crystal; symmetry; case; method; remark; isotropic ²⁹Si hyperfine coupling a [MHz]; axial ²⁹Si hyperfine coupling b (A∥ = a + 2b) [MHz]
diamond cubic Si; Fd-3m; Zn on Si's site next to Zn on Si's site, charge 0, spin 1, about D3d symmetry, nucleus: Si with 3 Si at 2.34 to 2.36 Å and 1 Zn at 2.38 Å, with the most spin, mean of 6 alike; r2SCAN on HSE06 geometries; "the ground state is unsure; probably depends on the cell's size; the isotropic part lacks core polarization"; -17.1; -6.66